Simulation summary

Q: What does r2SCAN with HSE06 band edges give for the Pd/SiGe(001) contact?
A: The electron barrier is 0.74 eV and the hole barrier is 0.29 eV.

Q: What does HSE06 with spin–orbit coupling give for the CdS₀.₀₆₂₅Se₀.₈₁₂₅Te₀.₁₂₅/Hg₀.₅Cd₀.₁₈₇₅Mg₀.₃₁₂₅Se interface, (110) orientation, at the in-plane lattice constant of GaSb?
A: The electron barrier from the first layer into the second is -0.316 eV, the hole barrier from the first layer into the second is 0.126 eV, the theoretical first layer's gap is 1.248 eV and the theoretical second layer's gap is 1.058 eV.